DFT results

compound, space group, method, remark, result
ScSbSe3, R3m, r2SCAN and r2SCAN+rVV10, signs depend on the cell's orientation, ionic contribution to the Pockels coefficient r33 10.0 pm/V; ionic contribution to the Pockels coefficient r22 -9.63 pm/V; ionic contribution to the Pockels coefficient r51 -7.09 pm/V; ionic contribution to the Pockels coefficient r13 0.64 pm/V
Zn4Se3S, R3m, r2SCAN meta-GGA, signs depend on the cell's orientation, ionic contribution to the Pockels coefficient r33 -0.27 pm/V; ionic contribution to the Pockels coefficient r22 -0.25 pm/V; ionic contribution to the Pockels coefficient r51 0.17 pm/V; ionic contribution to the Pockels coefficient r13 0.16 pm/V
WO₂(SeO₃), Cc, r2SCAN meta-GGA, signs depend on the cell's orientation, ionic contribution to the Pockels coefficient r33 -31.7 pm/V; ionic contribution to the Pockels coefficient r53 29.5 pm/V; ionic contribution to the Pockels coefficient r11 15.5 pm/V; ionic contribution to the Pockels coefficient r13 -17.5 pm/V; ionic contribution to the Pockels coefficient r23 -15.3 pm/V; ionic contribution to the Pockels coefficient r31 13.2 pm/V
MgZrIrAl, F-43m, r2SCAN meta-GGA, signs depend on the cell's orientation, ionic contribution to the Pockels coefficient r41 -0.52 pm/V
ordered In₀.₁₂₅Ga₀.₈₇₅N, Cm, r2SCAN meta-GGA, signs depend on the cell's orientation, ionic contribution to the Pockels coefficient r11 1.11 pm/V; ionic contribution to the Pockels coefficient r21 -0.69 pm/V; ionic contribution to the Pockels coefficient r31 -0.70 pm/V; ionic contribution to the Pockels coefficient r62 -0.40 pm/V; ionic contribution to the Pockels coefficient r53 -0.41 pm/V; ionic contribution to the Pockels coefficient r42 -0.09 pm/V
ordered Hg₀.₅Zn₀.₅S, Pmn2₁, r2SCAN meta-GGA, signs depend on the cell's orientation, ionic contribution to the Pockels coefficient r33 4.52 pm/V; ionic contribution to the Pockels coefficient r51 -3.07 pm/V; ionic contribution to the Pockels coefficient r13 -3.00 pm/V; ionic contribution to the Pockels coefficient r23 -1.21 pm/V; ionic contribution to the Pockels coefficient r42 -0.71 pm/V
ZnBeSe₂, P-4m2, r2SCAN meta-GGA, signs depend on the cell's orientation, ionic contribution to the Pockels coefficient r51 -0.06 pm/V; ionic contribution to the Pockels coefficient r13 -0.37 pm/V
Cu₂WSe₄, P-42m, r2SCAN and r2SCAN+rVV10, signs depend on the cell's orientation, ionic contribution to the Pockels coefficient r41 0.00 pm/V; ionic contribution to the Pockels coefficient r63 0.36 pm/V
K₃MnCrO₈, R3m, r2SCAN meta-GGA, signs depend on the cell's orientation, ionic contribution to the Pockels coefficient r33 1.62 pm/V; ionic contribution to the Pockels coefficient r13 0.82 pm/V; ionic contribution to the Pockels coefficient r51 -0.51 pm/V; ionic contribution to the Pockels coefficient r22 -0.59 pm/V
TlClO₃, R3m, r2SCAN meta-GGA, signs depend on the cell's orientation, ionic contribution to the Pockels coefficient r51 6.85 pm/V; ionic contribution to the Pockels coefficient r13 4.06 pm/V; ionic contribution to the Pockels coefficient r22 -3.89 pm/V; ionic contribution to the Pockels coefficient r33 -2.98 pm/V
LiY(BH₄)₄, P-42m, r2SCAN and r2SCAN+rVV10, signs depend on the cell's orientation, ionic contribution to the Pockels coefficient r41 -1.10 pm/V; ionic contribution to the Pockels coefficient r63 -0.34 pm/V
BiMg₂SbO₆, R3, r2SCAN meta-GGA, signs depend on the cell's orientation, ionic contribution to the Pockels coefficient r33 -1.72 pm/V; ionic contribution to the Pockels coefficient r51 -1.64 pm/V; ionic contribution to the Pockels coefficient r11 -1.26 pm/V; ionic contribution to the Pockels coefficient r41 0.92 pm/V; ionic contribution to the Pockels coefficient r13 0.72 pm/V; ionic contribution to the Pockels coefficient r22 -0.54 pm/V
Tl₃VO₄, Imm2, r2SCAN meta-GGA, signs depend on the cell's orientation, ionic contribution to the Pockels coefficient r23 2.17 pm/V; ionic contribution to the Pockels coefficient r42 -0.78 pm/V; ionic contribution to the Pockels coefficient r33 -1.13 pm/V; ionic contribution to the Pockels coefficient r13 0.67 pm/V; ionic contribution to the Pockels coefficient r51 -0.96 pm/V
CsNbB₂O₆, Pmn2₁, r2SCAN meta-GGA, signs depend on the cell's orientation, ionic contribution to the Pockels coefficient r33 -1.78 pm/V; ionic contribution to the Pockels coefficient r13 1.47 pm/V; ionic contribution to the Pockels coefficient r51 -0.90 pm/V; ionic contribution to the Pockels coefficient r23 0.62 pm/V; ionic contribution to the Pockels coefficient r42 -0.09 pm/V
Li₇NbO₆, R3, r2SCAN meta-GGA, signs depend on the cell's orientation, ionic contribution to the Pockels coefficient r22 0.57 pm/V; ionic contribution to the Pockels coefficient r33 0.76 pm/V; ionic contribution to the Pockels coefficient r51 0.45 pm/V; ionic contribution to the Pockels coefficient r41 -0.23 pm/V; ionic contribution to the Pockels coefficient r11 0.03 pm/V; ionic contribution to the Pockels coefficient r13 0.06 pm/V
Sc₁₁Nb₃O₂₄, P1, r2SCAN meta-GGA, signs depend on the cell's orientation, ionic contribution to the Pockels coefficient r22 2.22 pm/V; ionic contribution to the Pockels coefficient r23 -1.67 pm/V; ionic contribution to the Pockels coefficient r32 1.64 pm/V; ionic contribution to the Pockels coefficient r12 0.98 pm/V; ionic contribution to the Pockels coefficient r33 0.87 pm/V; ionic contribution to the Pockels coefficient r43 0.88 pm/V
MgInGaO4, R3m, r2SCAN meta-GGA, signs depend on the cell's orientation, ionic contribution to the Pockels coefficient r33 -1.99 pm/V; ionic contribution to the Pockels coefficient r51 0.29 pm/V; ionic contribution to the Pockels coefficient r22 0.17 pm/V; ionic contribution to the Pockels coefficient r13 -0.51 pm/V
KCd(CO3)F, P-6c2, r2SCAN meta-GGA, signs depend on the cell's orientation, ionic contribution to the Pockels coefficient r22 -1.69 pm/V
AgIn₃Se₅, P1, r2SCAN and r2SCAN+rVV10, signs depend on the cell's orientation, ionic contribution to the Pockels coefficient r62 -0.96 pm/V; ionic contribution to the Pockels coefficient r21 -0.83 pm/V; ionic contribution to the Pockels coefficient r53 1.26 pm/V; ionic contribution to the Pockels coefficient r41 0.64 pm/V; ionic contribution to the Pockels coefficient r63 0.68 pm/V; ionic contribution to the Pockels coefficient r31 0.87 pm/V
ZnAl₄As₄Se, R3m, r2SCAN meta-GGA, signs depend on the cell's orientation, ionic contribution to the Pockels coefficient r33 0.76 pm/V; ionic contribution to the Pockels coefficient r22 -0.34 pm/V; ionic contribution to the Pockels coefficient r51 -0.19 pm/V; ionic contribution to the Pockels coefficient r13 -0.20 pm/V
Sr₄BiAsO, I4mm, r2SCAN and r2SCAN+rVV10, signs depend on the cell's orientation, ionic contribution to the Pockels coefficient r13 1.35 pm/V; ionic contribution to the Pockels coefficient r51 0.77 pm/V; ionic contribution to the Pockels coefficient r33 -0.46 pm/V
SrMg₂V₂O₈, I4₁cd, r2SCAN meta-GGA, signs depend on the cell's orientation, ionic contribution to the Pockels coefficient r33 0.51 pm/V; ionic contribution to the Pockels coefficient r13 -0.24 pm/V; ionic contribution to the Pockels coefficient r51 0.11 pm/V
Al₉Si₂O₁₆(BO₃), Cm, r2SCAN meta-GGA, signs depend on the cell's orientation, ionic contribution to the Pockels coefficient r11 -0.38 pm/V; ionic contribution to the Pockels coefficient r33 -0.29 pm/V; ionic contribution to the Pockels coefficient r31 -0.20 pm/V; ionic contribution to the Pockels coefficient r62 -0.12 pm/V; ionic contribution to the Pockels coefficient r42 -0.10 pm/V; ionic contribution to the Pockels coefficient r13 -0.16 pm/V
brownmillerite Sr₂ScGaO₅, -, r2SCAN meta-GGA, signs depend on the cell's orientation, ionic contribution to the Pockels coefficient r33 -2.67 pm/V; ionic contribution to the Pockels coefficient r13 1.46 pm/V; ionic contribution to the Pockels coefficient r51 0.62 pm/V; ionic contribution to the Pockels coefficient r42 0.24 pm/V; ionic contribution to the Pockels coefficient r23 0.05 pm/V
MoO₃, Pc, r2SCAN and r2SCAN+rVV10, signs depend on the cell's orientation, ionic contribution to the Pockels coefficient r42 29.0 pm/V; ionic contribution to the Pockels coefficient r62 -27.1 pm/V; ionic contribution to the Pockels coefficient r33 20.0 pm/V; ionic contribution to the Pockels coefficient r53 -16.1 pm/V; ionic contribution to the Pockels coefficient r23 15.7 pm/V; ionic contribution to the Pockels coefficient r13 7.54 pm/V
Ca3MoN4, Pmn21, r2SCAN meta-GGA, signs depend on the cell's orientation, ionic contribution to the Pockels coefficient r33 0.91 pm/V; ionic contribution to the Pockels coefficient r13 -0.79 pm/V; ionic contribution to the Pockels coefficient r23 -0.62 pm/V; ionic contribution to the Pockels coefficient r51 -0.24 pm/V; ionic contribution to the Pockels coefficient r42 0.11 pm/V
As₂TeSe₂, R3m, r2SCAN and r2SCAN+rVV10, signs depend on the cell's orientation, ionic contribution to the Pockels coefficient r51 -13.6 pm/V; ionic contribution to the Pockels coefficient r33 -4.23 pm/V; ionic contribution to the Pockels coefficient r22 4.55 pm/V; ionic contribution to the Pockels coefficient r13 0.34 pm/V
SrSnTeO₆, P312, r2SCAN meta-GGA, signs depend on the cell's orientation, ionic contribution to the Pockels coefficient r22 0.06 pm/V; ionic contribution to the Pockels coefficient r41 0.02 pm/V
WO₃, P2₁2₁2₁, r2SCAN meta-GGA, signs depend on the cell's orientation, ionic contribution to the Pockels coefficient r63 0.42 pm/V; ionic contribution to the Pockels coefficient r41 -0.25 pm/V; ionic contribution to the Pockels coefficient r52 0.00 pm/V
BaTaNbS6, P3, r2SCAN and r2SCAN+rVV10, signs depend on the cell's orientation, ionic contribution to the Pockels coefficient r33 10.7 pm/V; ionic contribution to the Pockels coefficient r11 -4.50 pm/V; ionic contribution to the Pockels coefficient r51 -0.31 pm/V; ionic contribution to the Pockels coefficient r13 -1.44 pm/V; ionic contribution to the Pockels coefficient r22 -0.78 pm/V; ionic contribution to the Pockels coefficient r41 -0.17 pm/V
Ag2MgSnS4, P-42m, r2SCAN meta-GGA, signs depend on the cell's orientation, ionic contribution to the Pockels coefficient r41 1.87 pm/V; ionic contribution to the Pockels coefficient r63 0.68 pm/V
NbRhSn half-Heusler, -, r2SCAN meta-GGA, signs depend on the cell's orientation, ionic contribution to the Pockels coefficient r41 -0.95 pm/V